DFT-PBEsol run on monoclinic ScZr5N6 (#12), C_N (site 1 of 2), site fraction 1/18 finished: substitution energy E_sub = 1.8 eV
optB86b-vdW run on tetragonal RuRhNi2Al4 (#123), Ag_Ru, site fraction 1/4 (remark: doubtful: it includes the strain energy of another functional's geometry) finished: substitution energy E_sub = 1.7 eV
DFT-r2SCAN run on Ba2InReO6 (Fm-3m), Hg substituting for In, 1 in 4 (remark: doubtful: it includes the strain energy of another functional's geometry) finished: substitution energy E_sub = 3.4 eV
DFT (LDA) run on trigonal ZrSn4S4Se6 (#156), Sb_Se (site 4 of 6), site fraction 1/18 (remark: doubtful: it includes the strain energy of another functional's geometry) finished: substitution energy E_sub = 1.5 eV
PET-OMAD-S (machine-learned potential) run on tetragonal Ba4BiSe2 (#141), P_Se, site fraction 1/8 finished: substitution energy E_sub = 1.1 eV
SevenNet-l3i5 (machine-learned potential) run on cubic TiTaCr4 (#216), Mn_Ti, site fraction 1/4 finished: substitution energy E_sub = 1.1 eV
PET-OMAD-S (machine-learned potential) run on trigonal Hf2ZrSeTe5 (#156), Nb_Hf (next to 6 Te), site fraction 1/8 (remark: doubtful: it includes the strain energy of another functional's geometry) finished: substitution energy E_sub = 1.4 eV
AM05 run on Chevrel-phase Mo3Te4, Bi_Mo, site fraction 1/12 (remark: doubtful: it includes the strain energy of another functional's geometry) finished: substitution energy E_sub = 2.5 eV
DFT-r2SCAN run on monoclinic Fe3Co4NiB4 (#8), Ru_Fe (next to 4 B, 5 Co, 3 Fe and 3 Ni), site fraction 1/9 finished: substitution energy E_sub = 0.5 eV
SCAN+rVV10 run on tetragonal MgC2 (#136), Ru_Mg, site fraction 1/16 (remark: doubtful: it includes the strain energy of another functional's geometry) finished: substitution energy E_sub = 2.3 eV
DFT-PBEsol run on stannite Cu2CdSnSe4 (I-42m), S substituting for Se, 1 in 16 finished: substitution energy E_sub = -0.2 eV
r²SCAN+SOC run on trigonal Mg3Sc9O2 (#164), Cd_Mg (site 2 of 2), site fraction 1/6 (remark: doubtful: it includes the strain energy of another functional's geometry) finished: substitution energy E_sub = -0.8 eV